Calculations on BaMnS3 (P6_3/mmc) with r2SCAN yield a magnetic moment of 0.00 μB/atom.

With r2SCAN+rVV10, we obtain for BaAg2AsTe4 (I222) a plasma frequency of 2.18 eV, a rms Fermi velocity of 3.77 ×10⁵ m/s, a resistivity times mean free path of 41.0 ×10⁻¹⁶ Ω m², a lowest plasma frequency of 1.97 eV, a highest plasma frequency of 2.33 eV and a resistivity times mean free path along best axis of 37.9 ×10⁻¹⁶ Ω m².

Calculations on Tb2DyYN4 (P2/m) with r2SCAN yield a formation energy of -1.96 eV/atom.

Calculations on CaCo(SeO4)2 (R-3) with r2SCAN+U yield an electron density of states mass of 0.31 m_e, an effective density of conduction states at 300 K of 4.4e+18 per cm³, a distance to the next conduction band of its spin of 0.51 eV, a distance to the conduction bottom of the other spin of 0.09 eV, a hole mass of 5.3 m_e and a hole density of states mass of 8.9 m_e.